Calculated properties

As measured, unstrained SiO2 (cristobalite, P41212) has a density of 2.3 g/cm³ (listed as specific gravity). As measured, unstrained SiO2 (low-cristobalite, P41212) has a = 4.97, c = 6.94 Å. At the DFT-PBEsol level, low cristobalite (silica) ((001) in-plane biaxial strain of +2.4%) shows a cell length a of 5.168 Å, a cell length c of 7.111 Å, a density of 2.101 g/cm3, a mean nearest-neighbour (NN) spacing of 1.619 Å, a shortest bond length from Si to its first coordination sphere of 1.619 Å and a distance from silicon to the furthest atom in its first coordination sphere of 1.619 Å.